First-principles data

PET-MAD-S 1.6 (machine-learned potential) predicts that ordered Al₀.₂₅In₀.₇₅ (P6₃/mmc, hexagonal) has a volume of 23.5 Å³ per atom.